## rutile GeO2 (P42/mnm), (100) surface, 11.0 Å film
HSE06@PBE results
E_vac − E_VBM: 9.81 eV